Simulation summary

r2SCAN + spin-orbit coupling run on orthorhombic Fr(NH3)NH2 (space group Pnma) finished: r2SCAN gap with the coupling = 2.70 eV
r2SCAN + spin-orbit coupling run on trigonal CuAuNb2S4 (space group P-3m1) finished: r2SCAN gap with the coupling = 0.00 eV